Calculated properties

| Crystal | Case | Method | Remark | Vacuum level (VL) shift due to the adsorbate, referenced to the adsorbate-free surface [eV] |
|---|---|---|---|---|
| α-cristobalite SiO2(101) surface with 4.9 single silanol groups per nm² | intact adsorbed GeH2, adsorbed at a surface density of 0.61 × 10¹⁴ per cm² | r²SCAN on r²SCAN+rVV10 geometries | at best metastable, as a reacted form is lower | 0.11 |